| crystal | space group | system | functional | remark | result |
|---|---|---|---|---|---|
| Mg-Zr compound Mg3Zr4 | - | (101) thin film, ≈9-Å-thick layer, film plane {771} in the underlying cubic frame, outermost Mg exchanged for In | HSE06 | - | density of states within about 0.2 eV of the Fermi level 0.696 states/eV per atom |
| orthorhombic Ni2SnAs (nickel tin arsenide) | Pmmn, No. 59 | - | r²SCAN+rVV10 | - | volume 15.2 Å³ per atom |
| K2CuO2 (potassium copper oxide) | - | (110) thin film, roughly 11 angstroms thick, using the ordered phase's crystallographic axes | r2SCAN | doubtful: the gap is so narrow that the bands may be crossed or inverted | theoretical band gap 0.10 eV |
| Ag6Al5 | Cm | Ge substituting for Al (next to 4 Ag and 8 Al), 1 in 15 | PBEsol | - | substitution energy 0.36 eV |
| orthorhombic CsNa2H3 (cesium sodium hydride) | Immm, No. 71 | (010)-oriented surface, film 9.5 angstroms in thickness | TPSS | doubtful: it includes the strain energy of another functional's geometry | surface energy 0.19 J/m² |
| hexagonal LaAgSb (lanthanum silver antimonide) | P63/mmc, No. 194 | Si_Sb, 1 out of 12 | optB88-vdW | doubtful: it includes the strain energy of another functional's geometry | substitution energy 1.00 eV |
| ilmenite nickel titanium oxide | R-3, No. 148 | Au_Ti, 1 out of 8 | mTASK | doubtful: the run may have ended in a false, metastable or unconverged electronic or spin state | net spin moment of the cell 17 μB |
| tetragonal Ta-Mo compound TaMo | P4/nmm, No. 129 | (100)-oriented surface, film 8.0 angstroms in thickness | r²SCAN+SOC | - | density of states within about 0.2 eV of the Fermi level 0.895 states/eV per atom |